Simulation summary

PET-OMAD-S (machine-learned potential) gives Ag2Cd intermetallic [No. 139] ((001) in-plane biaxial strain of -0.75%) an E_strain of 0.175 meV atom⁻¹ and an average in-plane normal stress (+ tensile, − compressive) of -0.198 GPa.
DFT-PBE predicts that tetragonal ZrO2 has a calculated direct gap Eg,dir of 4.165 eV. In the lab, ZrO2 (tetragonal, P42/nmc) shows a smallest direct gap of 5.87 eV (film, nanostructure, 5 nm layers in Al2O3 nanolaminate, Al2O3 absorption subtracted, optical transmission and reflection).